Computed values

## H interstitial near the interface of SiO2 on both c-plane faces of 4H-SiC (model no. 3), 1.4 Å into the amorphous SiO2 from interface 1, the Si face, (0001), of 4H-SiC against SiO2, bonded to 1 C at charge +1, bonded to 1 C at charge -1
r2SCAN results
remark: one site in one model; shallow levels aren't counted; its rebonding leaves an atom further out short of a bond
equilibrium defect charge at E_F − E_V = 0, referenced to the 4H-SiC valence band: 1 e
stable charge q for a Fermi energy at the 4H-SiC conduction-band edge: -1 e